Simulation summary

We ran PBEsol ΔSCF on r2SCAN+rVV10 geometries on a surface W atom (bonded to 10 W, and to F of the adsorbate; level with the adsorbate-free surface's top heavy atom; one of 2 alike) beside reacted hexafluorobutadiene (split into 3 × F (on W) and C4F3 (on W)) on bare W(110) surface (adsorbed at a surface density of 0.88 × 10¹⁴ per cm²) (remark: its lab check passed, but had no case like this; other products may be lower) and found that its W 4f7/2 core-electron binding energy (CEBE) from EF on a scale anchored to one measured line is 31.37 eV and its W 4f7/2 core-level shift with respect to the substrate line is -0.03 eV.